- hydrogenated amorphous carbon (a-C:H, 36 at.% H, C$_{96}$H$_{54}$ cell), reaction C=C + HF → C(F)-CH of one molecule with one C=C bond, at one 1.32 Å bond picked as typical, with the attacked C bonded to 3 C, and the double bond's other C to 3 C at angles of 116° and 126° to the bond, before the molecule comes: r2SCAN+rVV10 (remark: the glass is a bond-switching model) Bader charge on the attacked C atom 0.12 e, Bader charge of the double bond's other C -0.22 e